First-principles data

When CuCrHfSe4 in P2/m (under uniaxial strain of +2% in the [001] direction) is calculated with SCAN, the calculated band gap is 0.33 eV. When VHfSiN in R3m (in the TiHfSiN lattice) is calculated with PBEsol, the calculated band gap is 0.00 eV. When YGa2N3 in Immm is calculated with PBEsol, the calculated band gap is 0.75 eV. When BaPbZr2O6 in Pmm2 (under biaxial strain of -1.5% in the (010) plane) is calculated with PBE, the calculated band gap is 3.39 eV.